Calculated properties

1. B on Si's site near the interface of nitrided SiO2 on 4H-SiC(11-20), 1.9 Å into the 4H-SiC from interface 1: HISS (remark: one site in one model; the same calculation in HSE06 missed its lab check) defect level (+1/0) above E$_V$ of 4H-SiC 0.40 eV, defect level (0/-1) above E$_V$ of 4H-SiC 1.08 eV